Calculated properties

At the r2SCAN level, Zn on Ga's site at the Ga core of the Lomer edge dislocation in GaP in F-43m, #216 (Burgers vector 1/2⟨110⟩, line along ⟨110⟩, glide plane (001), core structure: 5/7 ring, one defect per 15.4 Å of line) (remark: this method missed its lab check in Si; may be much too strong, as the cell's other dislocations add to the shear; includes the potential of a charged line, which depends on the cell; the crystal between the cell's cores is strongly sheared) shows a binding energy to the dislocation in charge state -1 (positive = attractive) of 0.06 eV.

At the binary-encounter-Bethe (BEB) theory on G0W0 levels//ωB97X-D3(BJ) level, gaseous Co(MeCp)(C4H6) (name: (butadiene)(methylcyclopentadienyl)cobalt) (remark: not checked against measurements) shows a kiz (Maxwellian, Te = 2 eV) of 1.4e-15 m³/s, a kiz (Maxwellian, Te = 3 eV) of 8.3e-15 m³/s, a kiz (Maxwellian, Te = 5 eV) of 4.5e-14 m³/s and a kiz (Maxwellian, Te = 10 eV) of 2.1e-13 m³/s.